[EAM (force field)] Co2Ni3Cu2 [Cm]: cell volume per atom = 11.2 Å3/atom
[r2SCAN] Ba4HfZrO8 [Cmmm]: cell volume per atom = 16.8 Å3/atom
[rVV10] SnBiSbTe4 [P2/m]: cell volume per atom = 34.8 Å3/atom
[r2SCAN] CoAu5 [P4/mmm]: cell volume per atom = 16.6 Å3/atom
[r2SCAN] K2TeBr4I2 [C2/m]: cell volume per atom = 38.0 Å3/atom
[PBEsol] Sc4RhGa3 [P4/mmm]: cell volume per atom = 17.7 Å3/atom
[r2SCAN] Ba2Au6Tl5In [Pm]: cell volume per atom = 26.1 Å3/atom
[LAK] MgLaInSiO6 [I-4]: cell volume per atom = 10.8 Å3/atom
[MACE-MPA-0+D3(BJ) (machine-learned potential)] Rb3BiS4 [I-43m]: cell volume per atom = 31.6 Å3/atom
[PET-OMat-S (machine-learned potential)] Nb8In [I4/mmm]: cell volume per atom = 18.8 Å3/atom
[PBEsol] Hf2Zr4Si3 [Amm2]: cell volume per atom = 19.0 Å3/atom
[PBEsol] PtCoNi2Si2 [P4mm]: cell volume per atom = 11.8 Å3/atom
[SevenNet-0 (machine-learned potential)] Y2Hf2N3 [C2/m]: cell volume per atom = 15.3 Å3/atom
[PBEsol] CrFe2Al [F-43m] (remark: doubtful): cell volume per atom = 11.5 Å3/atom
[PET-MAD-S 1.6+D3(BJ) (machine-learned potential)] Hf3Pt2Se10 [C2/m]: cell volume per atom = 23.9 Å3/atom
[HSE06] Hf3AlP [Cmcm]: cell volume per atom = 19.8 Å3/atom